Calculated properties

r2SCAN predicts that N4 O4 Ti4 Tl1 V2 (P21) has a volume of 11.8 Å³/atom.
r2SCAN gives AlTiO3F (P42/m) a mean surface energy of the equilibrium shape of 0.91 J/m², a share of the equilibrium shape on its main form of face of 64 %, a flatness of the equilibrium shape of 1, an elongation of the equilibrium shape of 1.67, a sphericity of the equilibrium shape of 0.87 and a formation energy of a 5 nm particle of -3.303 eV per atom.
HSE06+D3 gives famatinite (Cu3SbS4) a calculated band gap of 0.88 eV. When Cu3SbS4 (I-42m) is measured, the band gap is 0.74 eV (famatinite, 298 K).
r2SCAN gives Ta2Ir8Si (P4/mmm) a formation energy of -0.68 eV/atom.
r2SCAN predicts that tetragonal lead titanate (P4mm) has a density of 7.60 g/cm³, an energy above competing phases of -27 meV/atom and a cohesive energy of 5.75 eV/atom. Experiment gives PbTiO3 (P4mm) a density of 7.9 g/cm³ (single crystal).
r2SCAN predicts that Ge1 Mo1 Sc1 (P-62m) has a mean energy of a set of vacancies of 1.94 eV.
r²SCAN+U gives Ca6 Mo5 O24 V1 (P-1) a shear modulus of 39 GPa and a Young's modulus of 102 GPa.
r²SCAN+rVV10, against HSE06's band edges predicts that P on S's site in Li2SiS3 (Cmc21) has a defect's donor level, below the conduction-band bottom of 3.01 eV, a defect's acceptor level, above the valence-band top of 1.71 eV, a defect's deepest level, from the nearer band edge of 1.71 eV, a peak energy of the acceptor's emission of 1.89 eV and a defect's classical barrier to capture of 1.67 eV.